First-principles data

Task: estimate the HSE result for the Cd–Fe complex (CdGa–FeGa) in wurtzite GaN (charge 0, spin 2, about C1 symmetry, nucleus: Ga with 4 N at 1.93 to 1.99 Å, 3.17 Å from the atom with the most spin).
Answer: ⁶⁹Ga quadrupolar coupling constant C_Q 14.5 MHz, quadrupolar asymmetry parameter η_Q 0.17, atomic spin population (Voronoi partitioning) 0.004 electrons, PAW-sphere s spin population of the atom 0.003 electrons, p-projected spin magnetization within the atom's PAW sphere 0.002 electrons and d-orbital spin population in the atom's PAW sphere -0.001 electrons

Q: What does HSE give for the Li–Li complex (Li(Ga)–Li(i)) in beta-Ga2O3 (space group C2/m) (charge 0, spin 1/2, on the Ga site with 4 O at a mean 1.84 Å, about C1 symmetry, nucleus: Ga with 4 O at 1.82 to 1.87 Å, 3.26 Å from the atom with the most spin) (remark: a lower, rearranged state exists; the sign means little, as η is near 1)?
A: The ⁶⁹Ga quadrupolar coupling constant C_Q is 16.1 MHz and the quadrupolar asymmetry parameter η_Q is 0.92.